SiO2 on Si3N4 (model 2), mean line of the regular N atoms inside the amorphous Si3N4 in a stack
functional: PBEsol on HSE06 geometries
remark: one small model of the interface
standard deviation of per-atom N 1s shifts in the initial-state approximation: 0.35 eV